Simulation summary

free-standing HfO₂ slab (parent phase: monoclinic P21/c, orientation: (001), cation layers: 6), 2×1 cell, bare, doped with 1 N for O and 1 F for O per 53 Å² cell, dopants in the middle layers
functional: r²SCAN+rVV10
remark: not checked against measurements
d_min(F–N): 3.74 Å
average change in bond vectors far from the dopants: 0.02 Å